A Te substitutional on Al (Te_Al) in chalcopyrite CuAlSe2 (space group No. 122) (on 1 of 8 sublattice sites) was studied in GGA-PBEsol, where its energy of substitution equals 3.46 eV.
Sc substituting for Hf in HfCoGe2 (space group P4/nmm) (1 in 8) was studied in r²SCAN, where its energy of substitution equals -0.25 eV.
A B substitutional on C (B_C) (site 1 of 3) in Ti4MoC5 (space group No. 166) (on 1 of 20 sublattice sites) was studied in GGA-PBEsol, where its energy of substitution equals 1.11 eV.
A Ga substitutional on Sn (Ga_Sn) in LaPt3Sn (space group No. 3) (on 1 of 6 sublattice sites) was studied in GGA-PBEsol (remark: doubtful: it relaxed to a cell whose proportions differ from the given one's by over 8%), where its energy of substitution equals -0.14 eV.
In substituting for Al in YGaAl2 (space group P4/mmm) (1 in 16) was studied in r²SCAN, where its energy of substitution equals 0.05 eV.
A Bi substitutional on Si (Bi_Si) (next to 4 Hf, 4 Nb and 1 Zr) in HfZrNb2Si2 (space group No. 107) (on 1 of 10 sublattice sites) was studied in GGA-PBEsol, where its energy of substitution equals 2.03 eV.
Cl substituting for C in AgBC4N4 (space group P-43m) (1 in 12) was studied in GGA-PBEsol, where its energy of substitution equals 2.63 eV.
Within SevenNet-l3i5 (machine-learned potential), Gd substituting for La in BaLaO (space group P4/nmm) (1 in 8) is found to have an energy of substitution of 0.03 eV.
An As substitutional on Te (As_Te) (next to 6 Sn) in Sn4Ge2S3Te3 (space group No. 6) (on 1 of 6 sublattice sites) was studied in N12 (remark: doubtful: it includes the strain energy of another functional's geometry), where its energy of substitution equals 0.45 eV.
An I substitutional on Cl (I_Cl) in double perovskite Cs2NaBiCl6 (on 1 of 18 sublattice sites) was studied in GGA-PBEsol, where its energy of substitution equals 0.89 eV.
Br substituting for Te (site 1 of 2) in Pb5HgTe6 (space group C2/m) (1 in 24) was studied in r²SCAN (remark: doubtful), where its energy of substitution equals -1.11 eV.
A Lu substitutional on Y (Lu_Y) (15-fold site) in Y5Sn3 (space group No. 193) (on 1 of 20 sublattice sites) was studied in HSE (remark: doubtful: it includes the strain energy of another functional's geometry), where its energy of substitution equals 0.25 eV.